Computed values

crystal & system & method & remark & result \\
\hline
surface reaction CHCHC(O)CHCCHC_ads → CCHC(O)CHCCHC_ads + H_ads on single-crystal Ru(0001) & - & r²SCAN+rVV10//rev-vdW-DF2 & not checked against measurements & reaction energy E_rxn, non-interacting separate adsorbates -0.40 eV \\
reaction Mo(PhMe)2* → Mo(cyclo[C(CH2)CHCHCHCHCH])(PhMe)* + H* on Mo(110) & - & r²SCAN+rVV10//rev-vdW-DF2 & this method puts whole depositions too far uphill & reaction energy E_rxn, non-interacting separate adsorbates -3.96 eV \\
elementary step cyclo[CH(O)CHCH2CH2CHCH]* → 1,3-CHD* + O* over Rh(211) & chd: 1,3-cyclohexadiene & r²SCAN+rVV10//rev-vdW-DF2 & not checked against measurements; the slab's lower magnetic state isn't used & reaction energy E_rxn, non-interacting separate adsorbates -1.41 eV \\
amorphous SiO2 with 4.1 OH per nm² & reaction Mo(CO)6 → Mo(CO)5* + CO at a full inhibitor layer of 2,2,6,6-tetramethyl-3,5-heptanedione (enol) (bound by Hthd + OH* → C11H19O2* + H2O; 1.4 per nm²), 1.45 nm² cell & rev-vdW-DF2//r²SCAN+rVV10 & not checked against measurements; one patch of a glass that a learned potential made; the reference layer relaxed to a lower form; the separated products may be too high; the slab has a lower form & overall reaction energy, separated reactants to separated products 1.12 eV \\